DFT results

PBEsol predicts that the tetragonal In2AsSe(101) surface [P4/mmm, no. 123] has a surface energy of 0.56 J/m2.

r²SCAN predicts that hexagonal Fe6TiGe6 [P6/mmm, no. 191] has an energy of the cheapest swap of two unlike atoms of 1.90 eV.